Calculated properties

We ran r²SCAN on monoclinic Ag2Sb2MnSe6 in C2 (C2 configuration, 44% heteroatomic pairs) and found that its density of states within about 0.4 eV of the Fermi level is 0.380 states/eV per atom, its spin polarisation near the Fermi level is 37.44 %, its largest spin moment on one atom is 4.188 μB and its energy relative to the C2/m order is 6.046 meV/atom.

We ran r²SCAN+D3(BJ)-ATM on triclinic Y2Ag2MgGa2 in P-1 (P-1 configuration) and found that its density of states within about 0.4 eV of the Fermi level is 0.508 states/eV per atom.

When monoclinic Hf6P3Se4S2 in C2/m is calculated with r²SCAN+D3(BJ), the density of states within about 0.4 eV of the Fermi level is 0.270 states/eV per atom.

We ran DFT-LDA on monoclinic ZrSn3Se8 in Cm and found that its density of states within about 0.4 eV of the Fermi level is 0.306 states/eV per atom.

We ran r²SCAN on orthorhombic Hf2ZrNi4Si4 in Immm and found that its density of states within about 0.4 eV of the Fermi level is 0.343 states/eV per atom.

We ran r²SCAN on monoclinic IrRh5Al8 in P2/m (+1.5% biaxial strain in (001), no Poisson relaxation) and found that its density of states within about 0.4 eV of the Fermi level is 0.418 states/eV per atom and its mean in-plane stress, positive in tension is 5.675 GPa.

We ran GGA-PBEsol on rhombohedral Mo3Si4C7 in R3m (at 7.5 GPa) (remark: doubtful: the average over energy may be far from the value at the Fermi level itself, and can even change the other way) and found that its density of states within about 0.4 eV of the Fermi level is 0.351 states/eV per atom.

When Mg5Ag6Ga in Immm is calculated with HISS, the density of states within about 0.4 eV of the Fermi level is 0.230 states/eV per atom.

When Ti2MnFe in P4/mmm (P4/mmm order with 33% unlike pairs) is calculated with GGA-PBEsol, the density of states within about 0.4 eV of the Fermi level is 0.789 states/eV per atom, the spin polarisation near the Fermi level is -27.38 %, the largest spin moment on one atom is 0.642 μB, the magnetocrystalline anisotropy (positive for an easy axis) is 0.014 meV/atom, the magnetocrystalline anisotropy per volume (positive for an easy axis) is 0.174 MJ/m³ and the orbital moment of the most magnetic element is 0.014 μB.

When tetragonal TaRuCoGa in P-42m is calculated with HSE03, the density of states within about 0.4 eV of the Fermi level is 0.241 states/eV per atom, the spin polarisation near the Fermi level is 65.61 % and the largest spin moment on one atom is 1.528 μB.

When monoclinic InPd4BiSb2 in Cc is calculated with HISS, the density of states within about 0.4 eV of the Fermi level is 0.321 states/eV per atom.

We ran vdW-DF-C09 on trigonal Pt3SeS3Te2 in P3m1 (P3m1 configuration, 17% heteroatomic pairs) and found that its density of states within about 0.4 eV of the Fermi level is 0.293 states/eV per atom.

When orthorhombic Ga5N3Se3 in Pmm2 is calculated with HSE, the density of states within about 0.4 eV of the Fermi level is 0.037 states/eV per atom.

When MnPd4 in P-1 is calculated with GGA-PBEsol, the density of states within about 0.4 eV of the Fermi level is 1.088 states/eV per atom and the largest spin moment on one atom is 3.810 μB.

We ran r²SCAN+rVV10 on monoclinic PbGe5Se8 in C2/m and found that its density of states within about 0.4 eV of the Fermi level is 0.446 states/eV per atom.

We ran r²SCAN on orthorhombic RuPd3Ir2Si3 in Imm2 and found that its density of states within about 0.4 eV of the Fermi level is 0.618 states/eV per atom and its energy relative to the Amm2 order is 1.237 meV/atom.

We ran HISS on monoclinic MoCrSb4 in Cm (+1.2% (001) biaxial strain) and found that its density of states within about 0.4 eV of the Fermi level is 0.284 states/eV per atom and its largest spin moment on one atom is 3.719 μB.

We ran rev-vdW-DF2 on monoclinic HfSnSe2Te2 in Pm (-3% (001) biaxial strain) and found that its density of states within about 0.4 eV of the Fermi level is 0.324 states/eV per atom, its energy relative to the unstrained cell is 16.26 meV/atom and its mean in-plane stress, positive in tension is -3.036 GPa.

When hexagonal BaSrRu2O6 in P63/mmc (at 4 GPa) is calculated with rMS-RPBEl, the density of states within about 0.4 eV of the Fermi level is 0.558 states/eV per atom.

When cubic MoO2 in Pa-3 ([001]–[110] shear strain: +3.6%) is calculated with optB88-vdW, the density of states within about 0.4 eV of the Fermi level is 0.498 states/eV per atom, the spin polarisation near the Fermi level is 21.93 % and the largest spin moment on one atom is 1.619 μB.

We ran DFT-LDA on trigonal V2SnO6 in P-31m (ferromagnetic order) and found that its density of states within about 0.4 eV of the Fermi level is 0.523 states/eV per atom, its spin polarisation near the Fermi level is 51.08 % and its largest spin moment on one atom is 0.694 μB.

When orthorhombic YMnC2 in Cmcm (up-up-down-down spin configuration) is calculated with DFT-LDA, the density of states within about 0.4 eV of the Fermi level is 0.643 states/eV per atom and the largest spin moment on one atom is 0.855 μB.

When rhombohedral BaNi4O8 in R-3m is calculated with AM05, the density of states within about 0.4 eV of the Fermi level is 0.638 states/eV per atom, the spin polarisation near the Fermi level is 38.36 % and the largest spin moment on one atom is 1.030 μB.

We ran rev-vdW-DF2 on monoclinic CuP2VS6 in P2/c (remark: not the ground state) and found that its density of states within about 0.4 eV of the Fermi level is 0.533 states/eV per atom, its spin polarisation near the Fermi level is 8.46 % and its largest spin moment on one atom is 1.396 μB.

We ran GGA-PBEsol on orthorhombic La4Cu4As3P in Imm2 (at 3 GPa) and found that its density of states within about 0.4 eV of the Fermi level is 0.620 states/eV per atom.

We ran HSE on monoclinic AgIrPt4Al8 in P2/m and found that its density of states within about 0.4 eV of the Fermi level is 0.212 states/eV per atom.

When orthorhombic TaSe5 in Cmcm (-1% (100) biaxial strain) is calculated with r²SCAN+D3(BJ), the density of states within about 0.4 eV of the Fermi level is 0.340 states/eV per atom, the energy relative to the unstrained cell is 1.002 meV/atom and the mean in-plane stress, positive in tension is -0.709 GPa.

When rhombohedral Ti3O in R32 (at 8 GPa) is calculated with GGA-PBEsol, the density of states within about 0.4 eV of the Fermi level is 0.687 states/eV per atom.

When hexagonal Ti3C2As in P63/mmc (-3% biaxial strain in (10-10), no Poisson relaxation) is calculated with r²SCAN, the density of states within about 0.4 eV of the Fermi level is 0.378 states/eV per atom and the mean in-plane stress, positive in tension is -16.09 GPa.

We ran SOGGA on tetragonal FeIr6Al in P4/mmm (parallel spin alignment) and found that its density of states within about 0.4 eV of the Fermi level is 0.964 states/eV per atom, its spin polarisation near the Fermi level is 15.48 % and its largest spin moment on one atom is 2.324 μB.

When triclinic Mg4TeSeS10 in P-1 (at 3 GPa) is calculated with PBEsol+D3(BJ), the density of states within about 0.4 eV of the Fermi level is 0.224 states/eV per atom.

We ran OFR2 on ZrMoSe2Te2 in P-3m1 and found that its density of states within about 0.4 eV of the Fermi level is 0.558 states/eV per atom.